Computed values

ZnGa2GeN4 in Pmn21, temperature: 300
functional: r²SCAN
lattice thermal conductivity along the c axis at room temperature (BTE, r2SCAN): 95.20 W/m-K